Simulation summary

formula  case  theory  remark  result
amorphous In-Ga-Zn oxide (In:Ga:Zn = 1:3:6)  Zn atom (bonded to 4 O at 1.92 to 2.03 Å), defect-free, quenched sample 8  r2SCAN  such values missed their lab check; a learned potential made the glass  C_Q (e²qQ/h) of ⁶⁷Zn 16.0 MHz; electric field gradient asymmetry parameter 0.63
amorphous mixed oxide of indium, gallium and zinc in the atomic proportions 1:1:4  Zn atom (bonded to 4 O; 3.57 Å from the defect) at an O vacancy holding one H (charge +1; as H on metal; the missing O was bonded to 1 In and 2 Zn; nearest metals Zn at 1.7 Å, Zn at 1.7 Å, Zn at 2.8 Å, In at 3.0 Å and In at 3.3 Å)  r2SCAN  such values missed their lab check; a learned potential made the glass; includes a lasting rearrangement of the glass  C_Q (e²qQ/h) of ⁶⁷Zn 26.0 MHz; electric field gradient asymmetry parameter 0.15
amorphous Ga-Zn-O with Ga:Zn = 1:1  Zn atom (bonded to 4 O; 3.46 Å from the defect) at interstitial H (charge -1; as H on metal; nearest metals Zn at 1.6 Å, Zn at 1.7 Å, Ga at 2.8 Å, Ga at 3.3 Å and Zn at 3.4 Å)  HSE06 on r²SCAN geometries  such values missed their lab check; a learned potential made the glass; usually not the lowest form at this charge; includes a lasting rearrangement of the glass  C_Q (e²qQ/h) of ⁶⁷Zn 24.5 MHz
amorphous In-Zn-O with In:Zn = 1:5  Zn atom (bonded to 4 O at 1.96 to 2.06 Å), defect-free, melt-quenched sample 3  HSE06 on r²SCAN geometries  such values missed their lab check; a learned potential made the glass  C_Q (e²qQ/h) of ⁶⁷Zn -11.6 MHz
amorphous mixed oxide of indium, gallium and zinc in the atomic proportions 2:1:2  Zn atom (bonded to 4 O; 2.53 Å from the defect) at interstitial H (charge -1; as a hydroxyl; nearest metals Zn at 2.5 Å, In at 2.8 Å, In at 3.0 Å, In at 3.1 Å and Zn at 3.2 Å)  HSE06 on r²SCAN geometries  such values missed their lab check; a learned potential made the glass; metals trap two of the electrons, and in HSE06 such forms are almost never as stable as charge +1  C_Q (e²qQ/h) of ⁶⁷Zn -22.8 MHz
amorphous mixed oxide of indium, gallium and zinc in the atomic proportions 2:1:3  Zn atom (bonded to 4 O; 3.64 Å from the defect) at an O vacancy holding one H (charge -1; as H on metal; the missing O was bonded to 2 In, 1 Ga and 1 Zn; nearest metals In at 1.8 Å, In at 2.2 Å, Ga at 2.4 Å, Zn at 2.8 Å and Zn at 3.4 Å)  LAK on r²SCAN geometries  such values missed their lab check; a learned potential made the glass; it may ionize in a larger cell; metals trap two of the electrons, and in HSE06 such forms are almost never as stable as charge +1; includes a lasting rearrangement of the glass  C_Q (e²qQ/h) of ⁶⁷Zn 13.8 MHz
amorphous In-Zn-O with In:Zn = 1:1  Zn atom (bonded to 5 O; 3.90 Å from the defect) at interstitial H (charge -1; as H on metal; nearest metals In at 1.8 Å, In at 1.9 Å, Zn at 2.9 Å, Zn at 3.0 Å and Zn at 3.2 Å)  HSE06 on r²SCAN geometries  such values missed their lab check; a learned potential made the glass; usually not the lowest form at this charge  C_Q (e²qQ/h) of ⁶⁷Zn -21.5 MHz
amorphous Ga-Zn oxide (Ga:Zn = 1:2)  Zn atom (bonded to 3 O and 1 H; to 5 O without the defect; 1.72 Å from the defect) at an O vacancy holding one H (charge +1; as H on metal; the missing O was bonded to 1 Ga and 3 Zn; nearest metals Zn at 1.7 Å, Zn at 2.3 Å, Zn at 2.5 Å, Zn at 2.6 Å and Ga at 3.3 Å)  LAK on r²SCAN geometries  such values missed their lab check; a learned potential made the glass; includes a lasting rearrangement of the glass  C_Q (e²qQ/h) of ⁶⁷Zn 7.1 MHz
amorphous mixed oxide of indium, gallium and zinc in the atomic proportions 10:1:1  Zn atom (bonded to 4 O; to 5 O without the defect; 3.49 Å from the defect) at interstitial H (charge -1; as a hydroxyl; nearest metals In at 2.6 Å, In at 2.6 Å, In at 2.7 Å, In at 2.8 Å and In at 3.1 Å)  r2SCAN  such values missed their lab check; a learned potential made the glass; it may ionize in a larger cell; metals trap two of the electrons, and in HSE06 such forms are almost never as stable as charge +1  C_Q (e²qQ/h) of ⁶⁷Zn -23.6 MHz; electric field gradient asymmetry parameter 0.43
amorphous In-Ga-Zn oxide (In:Ga:Zn = 3:2:1)  Zn atom (bonded to 4 O at 1.89 to 2.05 Å), defect-free, quenched sample 8  HSE06 on r²SCAN geometries  such values missed their lab check; a learned potential made the glass  C_Q (e²qQ/h) of ⁶⁷Zn -24.0 MHz
amorphous mixed oxide of indium, gallium and zinc in the atomic proportions 5:1:6  Zn atom (bonded to 5 O at 2.01 to 2.17 Å), defect-free, melt-quenched sample 6  r2SCAN  such values missed their lab check; a learned potential made the glass  C_Q (e²qQ/h) of ⁶⁷Zn 14.9 MHz; electric field gradient asymmetry parameter 0.59
amorphous In-Zn-O with In:Zn = 1:3  Zn atom (neighbours O at 1.94, 1.96 and 2.00 Å; H at 1.62 Å; nearest metal Zn at 3.11 Å; 1.62 Å from the defect) at interstitial H (charge -1; as H on metal; nearest metals Zn at 1.6 Å, Zn at 1.9 Å, In at 2.2 Å, Zn at 3.0 Å and Zn at 3.1 Å)  HSE06 on r²SCAN geometries  such values missed their lab check; a learned potential made the glass; usually not the lowest form at this charge  C_Q (e²qQ/h) of ⁶⁷Zn -7.6 MHz; electric field gradient asymmetry parameter 0.83
amorphous mixed oxide of indium, gallium and zinc in the atomic proportions 4:1:1  Zn atom (bonded to 4 O; 3.56 Å from the defect) at an O vacancy (charge 0; the missing O was bonded to 2 In, 1 Ga and 1 Zn; nearest metals Zn at 1.7 Å, Ga at 1.7 Å, In at 2.4 Å, In at 2.4 Å and Ga at 3.3 Å)  HSE06 on r²SCAN geometries  such values missed their lab check; a learned potential made the glass  C_Q (e²qQ/h) of ⁶⁷Zn -14.7 MHz
amorphous In-Zn-O with In:Zn = 1:2  Zn atom (bonded to 4 O; 2.27 Å from the defect) at interstitial H (charge +1; as a hydroxyl; nearest metals Zn at 2.3 Å, In at 2.7 Å, Zn at 2.8 Å, In at 2.9 Å and Zn at 3.0 Å)  r2SCAN  such values missed their lab check; a learned potential made the glass; includes a lasting rearrangement of the glass  C_Q (e²qQ/h) of ⁶⁷Zn -23.9 MHz; electric field gradient asymmetry parameter 0.63
amorphous mixed oxide of indium, gallium and zinc in the atomic proportions 4:2:3  Zn atom (bonded to 5 O; 3.86 Å from the defect) at an O vacancy holding one H (charge -1; as H on metal; the missing O was bonded to 1 In, 1 Ga and 2 Zn; nearest metals Ga at 1.7 Å, Zn at 1.9 Å, Zn at 1.9 Å, In at 2.6 Å and Ga at 3.2 Å)  LAK on r²SCAN geometries  such values missed their lab check; a learned potential made the glass; metals trap two of the electrons, and in HSE06 such forms are almost never as stable as charge +1; the sign means little, as η is near 1  C_Q (e²qQ/h) of ⁶⁷Zn 8.3 MHz
amorphous Ga-Zn-O with Ga:Zn = 2:1  Zn atom (bonded to 4 O; 4.00 Å from the defect) at interstitial H (charge +1; as a hydroxyl; nearest metals Zn at 2.4 Å, Ga at 2.4 Å, Ga at 2.5 Å, Zn at 2.6 Å and Ga at 2.7 Å)  r2SCAN  such values missed their lab check; a learned potential made the glass  C_Q (e²qQ/h) of ⁶⁷Zn 17.3 MHz; electric field gradient asymmetry parameter 0.67
amorphous In-Zn-O with In:Zn = 2:1  Zn atom (bonded to 4 O; to 5 O without the defect; 2.41 Å from the defect) at an O vacancy holding one H (charge +1; as H on metal; the missing O was bonded to 1 In and 2 Zn; nearest metals Zn at 1.9 Å, In at 1.9 Å, Zn at 2.4 Å, In at 3.4 Å and In at 3.5 Å)  HSE06 on r²SCAN geometries  such values missed their lab check; a learned potential made the glass; the sign means little, as η is near 1  C_Q (e²qQ/h) of ⁶⁷Zn -25.7 MHz
amorphous mixed oxide of indium, gallium and zinc in the atomic proportions 2:3:1  Zn atom (bonded to 4 O; 3.90 Å from the defect) at an O vacancy holding one H (charge -1; as H on metal; the missing O was bonded to 1 In, 1 Ga and 1 Zn; nearest metals In at 1.8 Å, Zn at 2.1 Å, Ga at 2.3 Å, In at 3.2 Å and In at 3.3 Å)  r2SCAN  such values missed their lab check; a learned potential made the glass; it may ionize in a larger cell; metals trap two of the electrons, and in HSE06 such forms are almost never as stable as charge +1; includes a lasting rearrangement of the glass; the sign means little, as η is near 1  C_Q (e²qQ/h) of ⁶⁷Zn -19.0 MHz; electric field gradient asymmetry parameter 0.90
amorphous mixed oxide of indium, gallium and zinc in the atomic proportions 1:1:2  Zn atom (bonded to 4 O; 2.99 Å from the defect) at interstitial H (charge -1; as a hydroxyl; nearest metals Zn at 2.2 Å, In at 2.4 Å, Zn at 2.4 Å, Zn at 2.7 Å and Zn at 3.0 Å)  LAK on r²SCAN geometries  such values missed their lab check; a learned potential made the glass; it may ionize in a larger cell; metals trap two of the electrons, and in HSE06 such forms are almost never as stable as charge +1; the sign means little, as η is near 1  C_Q (e²qQ/h) of ⁶⁷Zn 19.9 MHz
amorphous Ga-Zn-O with Ga:Zn = 1:5  Zn atom (bonded to 3 O; to 4 O without the defect; 1.53 Å from the defect) at an O vacancy (charge 0; the missing O was bonded to 1 Ga and 2 Zn; nearest metals Ga at 1.5 Å, Zn at 1.5 Å, Zn at 2.2 Å, Zn at 3.2 Å and Zn at 3.6 Å)  LAK on r²SCAN geometries  such values missed their lab check; a learned potential made the glass  C_Q (e²qQ/h) of ⁶⁷Zn -13.6 MHz
amorphous InGaZnO4 of low density (4.75 g/cm³)  Zn atom (bonded to 4 O; 3.51 Å from the defect) at an O vacancy holding two H (charge 0; as two H on metals; the missing O was bonded to 1 In and 3 Zn; nearest metals Zn at 1.8 Å, In at 1.9 Å, Zn at 2.0 Å, Zn at 3.2 Å and Zn at 3.2 Å)  r2SCAN  such values missed their lab check; a learned potential made the glass; includes a lasting rearrangement of the glass; the sign means little, as η is near 1  C_Q (e²qQ/h) of ⁶⁷Zn -24.7 MHz; electric field gradient asymmetry parameter 0.94
amorphous mixed oxide of indium, gallium and zinc in the atomic proportions 1:2:1  Zn atom (bonded to 4 O; 3.78 Å from the defect) at interstitial H (charge -1; as H on metal; nearest metals Ga at 1.6 Å, Ga at 1.8 Å, Ga at 2.8 Å, In at 3.0 Å and Ga at 3.2 Å)  HSE06 on r²SCAN geometries  such values missed their lab check; a learned potential made the glass; usually not the lowest form at this charge  C_Q (e²qQ/h) of ⁶⁷Zn 25.1 MHz